LaRuGe3 (I4mm), As substituting for Ge (5-fold site), 1 in 15
functional: PBEsol
energy of substitution: -0.40 eV

Li3SrNb4O12 (Im-3), P substituting for O, 1 in 24
functional: PBEsol
energy of substitution: 6.24 eV

tetragonal Br2 H1 K1 (I4/mcm), chlorine on the bromine site (Cl_Br), 1/16 substitution
functional: HSE06
energy of substitution: -0.42 eV

chalcopyrite CdSiAs2 (I-42d), beryllium on the cadmium site (Be_Cd), 1/8 substitution
functional: HSE06
energy of substitution: 0.32 eV

cubic iron oxide Fe3O4 (Fd-3m), molybdenum on the iron site (Mo_Fe) (4-fold site), 1/12 substitution
functional: r2SCAN
remark: doubtful
energy of substitution: -0.23 eV

trigonal calcium germanide CaGe2 (P-3m1), hafnium on the calcium site (Hf_Ca) (7-fold site), 1/12 substitution
functional: r2SCAN+SOC
remark: doubtful: it includes the strain energy of another functional's geometry
energy of substitution: 2.31 eV

wolframite-type ScTaO4 (P2/c), Y substituting for Sc, 1 in 4
functional: r2SCAN+rVV10
energy of substitution: -0.12 eV

Heusler MgNi2In, tin on the magnesium site (Sn_Mg), 1/8 substitution
functional: r2SCAN
remark: doubtful
energy of substitution: 0.21 eV

cubic Ge3 P4 (P-43m), indium on the germanium site (In_Ge), 1/24 substitution
functional: r2SCAN
energy of substitution: 0.32 eV

orthorhombic Fe-Pt-Ni compound FePt3Ni12 (Fmmm), manganese on the nickel site (Mn_Ni) (next to 8 Ni and 4 Pt), 1/24 substitution
functional: PET-OMat-S (machine-learned potential)
energy of substitution: -0.50 eV

stannite Cu2ZnGeSe4 (I-42m), Ir substituting for Cu, 1 in 8
functional: MS1
remark: doubtful: it includes the strain energy of another functional's geometry
energy of substitution: 2.64 eV

hexagonal C1 N4 Nb3 Ta2 (P-6m2), molybdenum on the niobium site (Mo_Nb) (site 2 of 2), 1/12 substitution
functional: r2SCAN+rVV10
energy of substitution: 1.24 eV